{"compound": "bare monoclinic HfO2(001)", "system": "ordered monolayer of the thiol C8H18S (R-SH → RS* + H*, R = octyl, H* on a surface anion), 2.53 molecules per nm², 2 per cell", "method": "optB88-vdW on rev-vdW-DF2 geometries", "remark": "this kind of calculation missed its lab check; such changes were mostly too negative; includes a rearrangement of the surface", "ΔΦ (vacuum level shift, no band bending) [eV]": -0.56}
{"compound": "bare Cu(100)", "system": "ordered monolayer of the phosphonic acid C8H19O3P (R-PO(OH)2 → RPO3* + H2, R = octyl), 5.26 molecules per nm², 2 per cell", "method": "BEEF-vdW on rev-vdW-DF2 geometries", "remark": "this kind of calculation missed its lab check; such changes were mostly too negative", "work function shift ΔΦ on coating [eV]": 0.57}
{"compound": "pristine (110) facet of Mo", "system": "ordered monolayer of the amine C18H39N (R-NH2 → RNH2*, R = octadecyl), 4.77 molecules/nm², 1 per cell", "method": "optB88-vdW on rev-vdW-DF2 geometries", "remark": "this kind of calculation missed its lab check; such changes were mostly too negative; noisy by about 0.05 eV", "work function shift ΔΦ on coating [eV]": -2.75}
{"compound": "clean anatase TiO₂(101) surface", "system": "ordered monolayer of the phosphonic acid C8H19O3P (R-PO(OH)2 → RPO3H* + H*, R = octyl, H* on a surface anion), 5.17 molecules/nm², 2 per cell", "method": "r2SCAN+rVV10 on rev-vdW-DF2 geometries", "remark": "this kind of calculation missed its lab check; such changes were mostly too negative; protons moved, so the layer isn't quite the equation's product", "ΔΦ (vacuum level shift, no band bending) [eV]": -1.43}
{"compound": "pristine (110) facet of W", "system": "ordered monolayer of the thiol C11H24S (R-SH → RS* + ½ H2, R = undecyl), 3.54 molecules/nm², 1 per cell", "method": "optB88-vdW on rev-vdW-DF2 geometries", "remark": "this kind of calculation missed its lab check; such changes were mostly too negative; noisy by about 0.05 eV", "work function shift ΔΦ on coating [eV]": -1.73}
{"compound": "bare Ru(0001)", "system": "ordered monolayer of the alkyne C14H26 (R-C≡CH → RCC* + ½ H2, R = dodecyl), 4.54 molecules per nm², 2 per cell", "method": "optB88-vdW on rev-vdW-DF2 geometries", "remark": "this kind of calculation missed its lab check; such changes were mostly too negative; noisy by about 0.05 eV", "work function shift ΔΦ on coating [eV]": -1.38}
{"compound": "bare α-Al2O3(0001)", "system": "ordered monolayer of the sulfonic acid C6H6O3S (R-SO3H → RSO3* + H*, R = phenyl, H* on a surface anion), 5.11 molecules per nm², 2 per cell", "method": "optB88-vdW on rev-vdW-DF2 geometries", "remark": "this kind of calculation missed its lab check; such changes were mostly too negative; includes a rearrangement of the surface", "ΔΦ (vacuum level shift, no band bending) [eV]": -2.93}
{"compound": "adsorbate-free Cu₂O(111)", "system": "ordered monolayer of the thiol C11H22S (R-SH → RS* + H*, R = undec-10-enyl, H* on a surface anion), 3.23 molecules/nm², 1 per cell", "method": "optB88-vdW on rev-vdW-DF2 geometries", "remark": "this kind of calculation missed its lab check; such changes were mostly too negative; a non-stoichiometric surface may be more stable; includes a rearrangement of the surface", "ΔΦ (vacuum level shift, no band bending) [eV]": -1.17}
{"compound": "pristine (0001) facet of Co", "system": "ordered monolayer of the carboxylic acid C5H10O2 (R-COOH → RCOO* + ½ H2, R = butyl), 4.76 molecules/nm², 1 per cell", "method": "rev-vdW-DF2", "remark": "this kind of calculation missed its lab check; such changes were mostly too negative", "work function shift ΔΦ on coating [eV]": -1.63}
{"compound": "adsorbate-free TiN(100)", "system": "ordered monolayer of the alkyne C10H18 (R-C≡CH → RCC* + ½ H2, R = octyl), 3.74 molecules/nm², 1 per cell", "method": "rev-vdW-DF2", "remark": "this kind of calculation missed its lab check; such changes were mostly too negative", "work function shift ΔΦ on coating [eV]": 0.70}
{"compound": "α-quartz SiO2(0001) with 9.7 geminal silanols per nm²", "system": "ordered monolayer of the silanetriol C8H20O3Si (O-H* + R-Si(OH)3 → O-Si(OH)2R* + H2O, R = octyl), 4.87 molecules per nm², 1 per cell", "method": "optB88-vdW on rev-vdW-DF2 geometries", "remark": "this kind of calculation missed its lab check; such changes were mostly too negative; the silanes aren't cross-linked", "ΔΦ (vacuum level shift, no band bending) [eV]": -0.97}
{"compound": "pristine (111) facet of Ir", "system": "ordered monolayer of the thiol C4H10S (R-SH → RS* + ½ H2, R = butyl), 3.93 molecules/nm², 1 per cell", "method": "BEEF-vdW on rev-vdW-DF2 geometries", "remark": "this kind of calculation missed its lab check; such changes were mostly too negative", "work function shift ΔΦ on coating [eV]": -1.83}